According to r2SCAN+SOC, a neutral Hf self-interstitial in orthorhombic Hf4SiN2 in Cmcm, #63 (42-atom host supercell) has an electronic DOS in a window of about ±0.4 eV centered on the Fermi energy of 0.346 states/eV per atom.
According to DFT-r2SCAN, orthorhombic ScAl2 in Cmmm, #65 has an electronic DOS in a window of about ±0.4 eV centered on the Fermi energy of 0.367 states/eV per atom.